Simulation summary

With DFT (r2SCAN), we obtain for Pd$_6$AgAu$_5$ (#65) a C$_{abs}$/V of a small sphere in water (400–700 nm) of 22 μm²/μm³ and a C$_{abs}$/V of a small sphere in water (700–1350 nm) of 5.0 μm²/μm³.